Within DFT (r2SCAN), Cl3 Cs1 [R-3m] is found to have a CBM effective mass of 1.10 m0.

Ag1 F6 Hf1 Rb1 [P312] was studied in DFT (r2SCAN), where its volume per atom equals 20 Å^3/atom.